First-principles data

r2SCAN+D3(BJ) gives the (110) surface of half-Heusler lithium zinc arsenide (12.5 Å film) a conduction band minimum below the vacuum level of 2.8 eV.
DFT (LDA) predicts that Hf2Ta3 (C2/m) (remark: doubtful: it includes the strain energy of another functional's geometry) has a formation energy of 0.1 eV/atom.
DFT-r2SCAN predicts that a neutral platinum vacancy (V_Pt) (site 1 of 3) in CuPt₃La₄ (Pmm2) (32-atom cell) has an average DOS within approximately ±0.4 eV of the Fermi level of 0.802 states/eV per atom.
TASK gives Y2Si2O7 (P21/m) a calculated maximum bandgap in the neighbourhood of the Fermi energy of 7.715 eV and a calculated HOMO-LUMO gap of 7.715 eV.
DFT (LDA) gives a neutral niobium vacancy (V_Nb) in WNbTe₄ (P3̄m1) (48-atom cell) (remark: doubtful: the cells may differ in a second way, such as a distortion that only some of them made, so their differences needn't come from the stated change) an average DOS within approximately ±0.4 eV of the Fermi level of 0.432 states/eV per atom.
SevenNet-l3i5 (machine-learned potential) gives CuCo₈ (I4/mmm) a modulus of rigidity (Hill average) of 66.59 GPa, a Young's modulus E in the Hill approximation of 175.5 GPa, a second-order elastic constant C11 of 279.6 GPa, a second-order elastic constant C12 of 60.79 GPa, a second-order elastic constant C13 of 140.9 GPa and a second-order elastic constant C33 of 201.3 GPa.
WC gives a neutral sulfur vacancy (V_S) (site 1 of 2) in Cd₂SSe (P1̄) (36-atom cell, from the pure elements) (remark: doubtful: it includes the strain energy of another functional's geometry) a ΔEf of 2.0 eV.
DFT-r2SCAN predicts that AlSc₆N₇ (C2/m) has a hole conductivity effective mass (directional harmonic mean) of 0.376 m0.
SCAN+rVV10 predicts that neutral interstitial aluminum (Alᵢ) in Al₂CaSe₄ (Cccm) (28-atom cell, from the pure elements) (remark: doubtful: it includes the strain energy of another functional's geometry) has a ΔEf of 2.8 eV.
DFT-PBEsol gives the (010) surface of scandium dioxide (C2/m) (10.1 Å film) an ionization energy of 4.7 eV.
MGGAC predicts that an isolated sheet of Sn₂SSe₃ (Pmn2₁) (2 layers) has a calculated lowest direct bandgap of 1.738 eV.
DFT-PBEsol gives the (110) surface of Co₃ZrHf₂ (P4/mmm) (6.6 Å film) a mean distance to the closest neighbouring atom of 2.612 Å, a distance between the top and bottom atomic planes of the slab of 4.568 Å and a smallest interatomic separation of 2.511 Å.
DFT-PBEsol predicts that TiCoNi4Al4 (P1) has an average DOS within approximately ±0.4 eV of the Fermi level of 0.563 states/eV per atom.
rev-vdW-DF2 predicts that substitutional cobalt on the nickel site (Co_Ni) in NiSr₂Si₃ (Pmm2) (1 in 4) (remark: doubtful: it includes the strain energy of another functional's geometry) has a ΔE_sub of 0.6 eV.
HISS predicts that a (100) film of YMnSiN (about 7 Å thick (on the ordered crystal's own axes), with Co for the outermost Mn) has a magnetic moment of 0.5 μ_B/atom.
vdW-DF-C09 predicts that the (112̄0) surface of CoFe₂Mn (P6̄m2) (6.1 Å film) (remark: doubtful) has a calculated VBM–CBM gap of 0.0 eV.
mTASK gives As substituting for O (next to 2 Ti) in BaTiO3 (Amm2) (1 in 24) a total spin magnetic moment of the cell of 1 μ_B and a highest spin magnetic moment among all atomic sites of 0.410 μ_B.
DFT-HSE06 predicts that Ti₂Hf₂Sr₄O₁₁ (Pm) has an average DOS within approximately ±0.4 eV of the Fermi level of 0.074 states/eV per atom.
AM05 predicts that AuNiMn₆Ta₄ (P3̄m1) has an average DOS within approximately ±0.4 eV of the Fermi level of 1.006 states/eV per atom.
DFT-r2SCAN gives the (110) surface of Al₂NiPt (Fm3̄m) (4.2 Å film) an average DOS within approximately ±0.2 eV of the Fermi level of 0.650 states/eV per atom.
DFT-PBEsol gives AgAuK₂O₄ (Amm2) a modulus of rigidity (Hill average) of 15.45 GPa, a Young's modulus E in the Hill approximation of 40.10 GPa, a VRH Poisson's ratio of 0.297, a longitudinal sound velocity vl (polycrystalline) of 3.311 km/s and a transverse sound velocity vt of the polycrystalline aggregate of 1.778 km/s.
DFT-PBEsol predicts that the (010) surface of BiIn₂Au₃ (Cmcm) (11.5 Å film) has a surface energy of 0.7 J/m².
DFT-PBEsol predicts that substitutional osmium on the iron site (Os_Fe) in B2 iron monoaluminide (1 in 16) has a ΔE_sub of 0.1 eV.
DFT-PBEsol gives the (112̄0) surface of SnCuPdCo (P3m1) (7.8 Å film) a surface energy of 0.5 J/m².